Simulation summary

tetragonal V5Ge3 (I4/mcm, #140) / DFT-r2SCAN / shear modulus: 113 GPa / Young's modulus: 269 GPa
tetragonal LiCuAl2Te4 (I-4, #82) / r2SCAN+rVV10 / shear modulus: 20 GPa / Young's modulus: 52 GPa
tetragonal HoRh2Si2 (I4/mmm, #139) / DFT-r2SCAN / shear modulus: 97 GPa / Young's modulus: 244 GPa
Mg2Co3Si (P63/mmc) / DFT-r2SCAN / shear modulus: 81 GPa / Young's modulus: 200 GPa
GeSi3 (P-4m2) / DFT-r2SCAN / shear modulus: 66 GPa / Young's modulus: 160 GPa
tetragonal LaRu4B4 (P4_2/n, #86) / DFT-r2SCAN / shear modulus: 105 GPa / Young's modulus: 273 GPa
triclinic Hg8Zn3RhSe12 (P1, #1) / r2SCAN+rVV10 / shear modulus: 16 GPa / Young's modulus: 45 GPa
cubic TiTaOs2 (Fm-3m, #225) / DFT-r2SCAN / shear modulus: 123 GPa / Young's modulus: 324 GPa
cubic Sc3RhO6 (Ia-3, #206) / DFT-r2SCAN / shear modulus: 74 GPa / Young's modulus: 198 GPa
hexagonal Lu6TaBi2 (P-62m, #189) / DFT-r2SCAN / shear modulus: 38 GPa / Young's modulus: 95 GPa
tetragonal ordered CdSe0.5S0.5 (P-4m2, #115) / DFT-PBEsol / shear modulus: 16 GPa / Young's modulus: 45 GPa
tetragonal FeTa2O6 (P4_2/mnm, #136) / DFT-r2SCAN / shear modulus: 88 GPa / Young's modulus: 231 GPa
tetragonal Cd8Zn23CoTe32 (P-42m, #111) / DFT-PBEsol / shear modulus: 21 GPa / Young's modulus: 54 GPa
orthorhombic Sc3OsO (Cmcm, #63) / DFT-r2SCAN / shear modulus: 52 GPa / Young's modulus: 139 GPa
orthorhombic La4Bi2S9 (Pnma, #62) / r2SCAN+rVV10 / shear modulus: 33 GPa / Young's modulus: 86 GPa
orthorhombic CaLu2ZrN4 (Cmmm, #65) / DFT-r2SCAN / shear modulus: 145 GPa / Young's modulus: 343 GPa
rhombohedral Y2Zn16In (R3m, #160) / DFT-r2SCAN / shear modulus: 62 GPa / Young's modulus: 151 GPa
Sr7Cu16TiO24 (C2) / r2SCAN+U / shear modulus: 36 GPa / Young's modulus: 96 GPa
tetragonal MgCdZn2Se4 (I-4, #82) / r2SCAN+rVV10 / shear modulus: 21 GPa / Young's modulus: 57 GPa
Hf2CdN (Cmcm) / DFT-r2SCAN / shear modulus: 87 GPa / Young's modulus: 218 GPa
Er3S4 (Cmmm) / DFT-r2SCAN / shear modulus: 49 GPa / Young's modulus: 120 GPa
tetragonal ZnGa2SnN4 (I-42m, #121) / DFT-r2SCAN / shear modulus: 88 GPa / Young's modulus: 226 GPa
tetragonal LaRh4Ge6 (I-42m, #121) / DFT-r2SCAN / shear modulus: 62 GPa / Young's modulus: 163 GPa
orthorhombic PrMoN2 (Pnma, #62) / DFT-r2SCAN / shear modulus: 102 GPa / Young's modulus: 248 GPa